Simulation summary

RPBE//rev-vdW-DF2 gives B2* → 2 B* on Al/Sc-terminated Al3Sc(111) (remark: the surface itself rearranges; an adsorbed atom has sunk below the surface; the saddle has no imaginary mode on a rigid slab) an E_TS − E_IS, with the adsorbed reactant as initial state of 2.79 eV.
PBEsol (partly with r2SCAN force constants) + T-matrix and Boltzmann transport gives O on N's site in wurtzite AlN [P63mc] (charge -1, O relaxed off the site, no free-carrier scattering, averaged over directions) (remark: the same calculation in r2SCAN missed its lab check on dopants that give free carriers; the defect's scattering is probably a little low) a defect density threshold for 10% suppression of κ_ph at T = 300 K of 3.2e+18 cm⁻³ and a defect density threshold for 50% suppression of κ_ph at T = 300 K of 4.8e+19 cm⁻³.
PBE0-D3(BJ)/SMD//B3LYP-D4 predicts that H3O⁺-assisted cleavage of the Si–O bond by HF in water for the Si(OSiH3)2(OCH3)-OSiH3 cluster model of SiO2 (1 M pre-complexed etchant, +3 explicit H2O, associative route) (remark: this method missed its lab check) has a relative Gibbs energy of the pre-reactive complex (25 °C, separated reactants as zero) of 17.4 kJ mol⁻¹, a Gibbs energy change at 25 °C on going from the separated reactants to transition state 1 (Si-F formation accompanied by 3 H transfers) of 70.2 kJ mol⁻¹, a ΔG for forming the first intermediate, an adduct, from the separate reactants at 25 °C of 34.0 kJ mol⁻¹, a Gibbs free energy of TS2 (2 H transfers) relative to the separated reactants at 25 °C of 54.1 kJ mol⁻¹, a Gibbs energy ΔG of the 2nd intermediate (addition complex) relative to the infinitely separated reactants at 25 °C of 48.7 kJ mol⁻¹ and a free energy of the third transition state (Si-O bond breaking) with respect to the isolated reactants at 25 °C of 49.8 kJ mol⁻¹.
optB88-vdW//rev-vdW-DF2 predicts that orthorhombic dinickel silicide(001) surface [Pnma, No. 62] (outer planes as cut: Si/Ni/Ni/Si at depths of 0.0/0.4/1.2/1.6 Å, axes: 5.0 × 3.7 × 7.0 Å) (remark: not checked against measurements) has an E_vac − E_F of 5.1 eV. In the lab, Ni2Si (Pnma) shows a work function of 4.94 eV.
r2SCAN-D4//ωB97X-D3(BJ) gives the gas-phase ion-pair formation e⁻ + Zr(NMe2)(OH)3 → Zr(OH)3⁺ + NMe2⁻ + e⁻ (remark: not checked against measurements) an E_th (thermochemical, 0 K) of 9.39 eV.
r2SCAN+rVV10 gives the reaction YCl* + F* + HCl(g) → YCl2* + HF(g) at a top Y atom (originally bonded to 3 O and 3 F) on F-terminated bixbyite Y2O3(111) (3.1 F nm⁻²) (1.94 nm² slab cell) (remark: not checked against measurements; a state may be metastable) a reaction energy of the ligand's uptake of 0.06 eV.
r2SCAN meta-GGA gives the Σ7 (321)[-111] symmetric tilt grain boundary in fcc Au a closest Au-Au approach of 2.72 angstrom.
DD-r2SCAN gives As incorporated on the O sublattice in monoclinic hafnium oxide [P2_1/c, No. 14] (3-coordinate O site, mean O–Hf bond length 2.08 Å, spin-only moments 0 μB (charge +1) and 1 μB (charge 0)) (remark: it has rearranged away from the named sites; a lower electronic state was found; one charge is never the lowest (negative U); such values missed their lab check) a vertical transition energy for radiative electron capture, initial charge state +1 of 0.72 eV and a vertical defect-to-conduction-band transition energy, initial charge 0 of 4.40 eV.
ωB97M-V//ωB97X-D3(BJ) predicts that an intermediate in the gas-phase exchange of ligands between HfF4 and Al(C2H5)3 to give Hf(C2H5)F3 and Al(C2H5)2F (spin multiplicity 1, containing both the breaking and the forming bonds) (remark: not checked against measurements) has an enthalpy minus the summed enthalpies of the isolated reactants, all at 298 K of -106.3 kJ mol⁻¹.
RPBE + Boltzmann transport gives LiPd [P-6m2] (remark: the same calculation in r2SCAN missed its lab check) an electron mean free path in the a direction at 295 K, as the ρλ product over the electron-phonon resistivity of 36.5 nm, an EMFP at 295 K, ∥ c (ρλ product / phonon-limited resistivity) of 37.4 nm, a current-weighted average electronic mean free path in the a direction at 295 K of 38.6 nm and a current-weighted electron mean free path along the c axis at 295 K of 41.2 nm.
ωB97M-V/SMD//B3LYP-D4 predicts that the third transition state for Si–N bond cleavage by aqueous HF in the silicon nitride cluster model Si(NHSiH3)2F-NHSiH3 (3 further explicit waters, etchant at 1 mol/L, associative path; at this point: Si-N breaks) has a Si(central)–N(leaving) Wiberg index of 0.06, an IAO charge on the central Si atom of 1.93 e and an intrinsic atomic orbital (IAO) charge of the departing nitrogen of -1.03 e.
ωB97X-D3(BJ) gives gaseous Mo(NtBu)(NH2)2⁻ (doublet, anion of: diamido(tert-butylimido)molybdenum) an energy of zero-point vibrations of 4.723 eV.
r2SCAN with spin–orbit coupling gives orthorhombic Hf2Ga3 [Fdd2, No. 43] (r2SCAN-relaxed structure, c < a < b) a ballistic conductance per unit area across the (001) plane of 0.499 ×10¹⁵ S/m², a ballistic conductance per unit area across the (100) plane of 0.351 ×10¹⁵ S/m², a ballistic conductance per unit area across the (010) plane of 0.331 ×10¹⁵ S/m², a ballistic conductance per unit area across the (110) plane of 0.346 ×10¹⁵ S/m², a ballistic conductance per unit area across the (101) plane of 0.463 ×10¹⁵ S/m² and a ballistic conductance per unit area across the (011) plane of 0.478 ×10¹⁵ S/m².
PBEsol ΔSCF on r2SCAN geometries predicts that Ru incorporated on the Ga sublattice in hexagonal gallium nitride (charge +1, atom: Ga with 4 N at 1.93 to 1.98 Å, 3.2 Å from the defect) (remark: such values missed their lab check, which had only other elements) has a Ga 2p core-level binding energy shift from the defect-free crystal of 0.38 eV.
r2SCAN ΔSCF on r2SCAN+rVV10 geometries predicts that a C atom (in C6H18HfN3; bonded to 3 H and N; one of 6 alike) of the adsorbed product of the step Hf(NMe2)4 → Hf(NMe2)3* + NMe2* on clean Al(111) (coverage 0.91 × 10¹⁴ cm⁻²) (remark: not checked against measurements; the product may have lower forms; the hole is probably overscreened in this small cell; a charge-transfer final state, so the main line may lie higher) has a BE(C 1s) + Φ(adsorbate-free surface) − BE(C 1s, C bonded to 3 H and N in Hf(NMe2)4 gas) of -0.68 eV and a final-state (screening) part of the C 1s shift (relative to C bonded to 3 H and N in gaseous Hf(NMe2)4, after adding the adsorbate-free surface's work function) of -1.48 eV.
r2SCAN meta-GGA predicts that a Zn atom (bonded to 4 O; 2.96 Å from the defect) at an O vacancy (charge 0; the missing O was bonded to 1 In and 2 Zn; nearest metals Zn at 1.6 Å, Zn at 1.7 Å, In at 1.9 Å, Zn at 3.0 Å and Zn at 3.0 Å) in amorphous In-Ga-Zn oxide (In:Ga:Zn = 1:3:6) (remark: not checked against measurements; a learned potential made the glass; with the core hole its sign may differ) has a Zn 1s XPS binding energy shift (initial-state approximation) referenced to the mean of all Zn sites in the defect-free film of -0.01 eV and a Zn 1s BE shift (initial state only, same atom, defective minus pristine) of 0.12 eV.
PW6B95-D3(BJ)//ωB97X-D3(BJ) gives NbI5 + HCOOH → Nb(HCOO)I4 + HI (gas-phase protonolysis) (remark: the same calculation in ωB97M-V missed its lab check on activation energies; the saddle lies below the separated products) an activation enthalpy ΔH‡ at 298 K for the singlet pathway from isolated reactants of -5.6 kJ mol⁻¹.
HSE06 hybrid DFT predicts that polar orthorhombic (Pca21) Hf0.5Zr0.5O2 with Lu on 12.5% of the cation sites and Ta on 12.5% of the cation sites (stress-free, one quasi-random Hf12Zr12Lu4Ta4O64 cell, single domain, axis 1 the long one and 3 along the polarization as counted from fluorite) (remark: not checked against measurements) has an elastic stiffness C11 of 328 GPa, an elastic stiffness C22 of 395 GPa, an elastic stiffness C33 of 386 GPa, an elastic stiffness C23 of 126 GPa, an elastic stiffness C13 of 92 GPa and an elastic stiffness C12 of 125 GPa.
binary-encounter-Bethe (BEB) theory on Hartree-Fock orbitals with an ωB97M-V threshold gives gaseous GeMe2(iPr) (name: isopropyldimethylgermanium) (remark: not checked against measurements) a k_iz (Maxwellian, T_e = 2 eV) of 8.3e-16 m³/s, a k_iz (Maxwellian, T_e = 3 eV) of 4.8e-15 m³/s, a k_iz (Maxwellian, T_e = 5 eV) of 2.7e-14 m³/s and a k_iz (Maxwellian, T_e = 10 eV) of 1.3e-13 m³/s.
binary-encounter-Bethe (BEB) theory on Hartree-Fock orbitals with an ωB97M-V threshold predicts that gaseous MoO2(OH)2 (name: dihydroxodioxomolybdenum) (remark: not checked against measurements; Hartree-Fock's electronic state may differ from DFT's) has a maximum total ionisation cross section by electron impact of 9.39 Å² and an energy of the electron-impact ionisation cross-section maximum of 101 eV.
RPBE on r2SCAN+rVV10 geometries gives Pb on free-standing 1L h-BN with an H-passivated single-ring hexavacancy, one H on each of its 6 edge atoms (remark: not checked against measurements; assumes that the spin changes freely) a through-sheet diffusion barrier from where the atom lands of 1.29 eV.
PBEsol on r2SCAN geometries predicts that aluminum impurity atoms dissolved in hexagonal niobium nitride [P-6m2, No. 187] (Δμ_i ≤ 0 and vacancy E_f ≥ 0 as the only bounds on the rich limits, no limits from other compounds) (remark: not checked against measurements) has an activation energy for interstitial diffusion at equilibrium under Nb-rich conditions, referenced to the most stable site of 8.38 eV and an activation energy for interstitial diffusion at equilibrium under N-rich conditions, referenced to the most stable site of 11.04 eV.
harmonic transition-state theory on rev-vdW-DF2 gives Ni(CH3C(O)CC(CH3)O)* → Ni* + CH3C(O)CC(CH3)O* over the Al/Ni-terminated NiAl (110) surface (remark: this method missed its lab check on barriers; no saddle was found on the path) a log₁₀ of the forward rate constant k_f (s⁻¹) at 200 °C of 9.3, a log₁₀ of the forward rate constant k_f (s⁻¹) at 300 °C of 10.2, a log₁₀ of the forward rate constant k_f (s⁻¹) at 400 °C of 10.8 and a log10 of the backward rate constant in site⁻¹ s⁻¹ at 300 °C and unit coverages of 11.9.
RPBE on r2SCAN geometries gives an additional ruthenium atom in the amorphous Ir45Ta55 matrix (initially placed in the largest voids and relaxed, averaged over sites) (remark: not checked against measurements; a learned potential made the glass) a solution energy referenced to bulk Ru of -0.04 eV and a solution energy at the transition state of the lowest-barrier hop (bulk Ru reference) of 1.34 eV.